DFT results

Cs4Ag3AuO4 [Fmm2, #42]; DFT (PBEsol); me* 0.37 m_e
Cd2Zn2Te3Se [Fmm2, #42]; PBE+D3; me* 0.06 m_e
3R-molybdenum(IV) sulfide [R3m, #160], two-dimensional (2D) nanosheet, 2 monolayers; PBE+D3(BJ) (remark: doubtful); me* 0.49 m_e
Bi2Sb2Se3Te3 [Cm]; PBE+D3(BJ) (remark: doubtful: the gap is so narrow that the bands may be inverted); me* 0.13 m_e
MnBi2Se2Te2 [R-3m, #166]; DFT-LDA; me* 0.69 m_e
B3P2Sb [I-4m2, #119]; DFT-LDA; me* 0.34 m_e
Hf3Se5Te [R3, #146], two-dimensional (2D) nanosheet, 1 layer thick; DFT-LDA (remark: doubtful: the gap is so narrow that the bands may be inverted); me* 0.29 m_e
sodium bismuth sulfide [I41/amd, #141]; DFT (PBE); me* 0.15 m_e